Simulation summary

At the DFT (PBEsol) level, Be3ZnS2Se2 [P3m1] shows an energy of formation of -0.86 eV per atom.